| Formula | Symmetry | System | measured | Theory | WF [eV] |
|---|---|---|---|---|---|
| NaSi₂ (001) surface | P4₁32, no. 213 | 8.0 Å thick film | - | rSCAN | 3.04 |
| delta′-niobium nitride (101̄0) surface | - | 10.3 Å thick film | NbN (phase not stated): work function 3.92 eV | GGA-PBE | 3.70 |
| 1T-PtSSe | - | 2D sheet, 3 ML | - | GGA-PBEsol | 5.60 |
| ZrPtSi (001) surface | Pnma, no. 62 | 11.3 Å thick film | - | PW91 | 3.89 |
| NaHg | - | (001) film, about 8 Å thick | - | r²SCAN | 2.90 |
| WMo2 | - | (001) film, about 13 Å thick ({110} on the underlying cubic axes) | - | LDA | 5.07 |
| HfPdAl (110) surface | F4̄3m, no. 216 | 8.7 Å thick film | - | AM05 | 3.54 |
| platinum digermanide (PtGe₂) | - | (100) slab, t ≈ 12 Å, outermost Ge atoms replaced with Pb | - | GGA-PBE | 4.12 |